When a cadmium substitutional on indium (CdIn) (site 3 of 3) in AgIn5 (#123) (1-in-20 replacement) is calculated with r2SCAN+SOC (remark: doubtful: it includes the strain energy of another functional's geometry), the energy of substitution is 0.01 eV. We ran HSE12s on Pb2SnS2Te (#156) and found that its theoretical max. energy gap near E_F is 0.520 eV and its theoretical ε(lowest unoccupied) − ε(highest occupied) is 0.520 eV.